{"formula": "Hf3W3C5", "sg": "Cm", "case": "(001) in-plane biaxial strain of +1%", "xc": "PBEsol", "mean atomic volume [Å³/atom]": 12.1}